{"compound": "the reaction RuO4* → RuO3* + O* on Ru(0001) precovered with 5.9 NH per nm²", "system": "1.02 nm² cell", "method": "RPBE//rev-vdW-DF2", "transition-state level on the energy profile, with the gas-phase reactant as zero [eV]": -1.88}
{"compound": "surface reaction MoO2Br2_ads → MoOBr2_ads + O_ads on Mo(110) with 10.7 × 10¹⁴ cm⁻² of preadsorbed O", "system": "in-plane cell area 1.12 nm²", "method": "r2SCAN+rVV10//rev-vdW-DF2", "remark": "the same calculation in rev-vdW-DF2 missed its lab check on clean surfaces' barriers; the layer has a lower arrangement that the search missed; the saddle has no imaginary mode on a rigid slab; the layer rearranges into a higher form than its reference, and a lower one may exist; an earlier saddle may be higher", "transition-state level on the energy profile, with the gas-phase reactant as zero [eV]": -2.75, "ΔΔE_TS (covered − clean, each vs. gas phase) [eV]": 2.96}
{"compound": "the reaction BH3* → BH2* + H* on Rh(111) precovered with 23.8 B per nm²", "system": "1.01 nm² cell", "method": "rev-vdW-DF2", "remark": "this method missed its lab check on clean surfaces' barriers; the layer has a lower arrangement that the search missed; the surface itself rearranges; counts from the reactant's rearranged layer; the top may be too high, as its layer is in a higher form than the reactant's", "transition-state level on the energy profile, with the gas-phase reactant as zero [eV]": -1.87, "ΔΔE_TS (covered − clean, each vs. gas phase) [eV]": 0.72}
{"compound": "SiH3N(C(CH3)(NCH3))(CH3)* → Me-amd* + SiH3* on the Ir(111) surface", "system": "Me-amd: N,N'-dimethylacetamidinate", "method": "r2SCAN+rVV10//rev-vdW-DF2", "remark": "the same calculation in rev-vdW-DF2 missed its lab check; it probably has a faster way to split; only an estimate, as no saddle converged; a reactant or product has no intact minimum", "transition-state level on the energy profile, with the gas-phase reactant as zero [eV]": -0.61}